Computed values

Crystal & Symmetry & Case & Functional & Magnetization M [μ_B/atom] \\
\hline
orthorhombic U$_{3}$O$_{8}$ & Cmmm, no. 65 & (010) in-plane biaxial strain of +2.25% & MS1 & 0.2 \\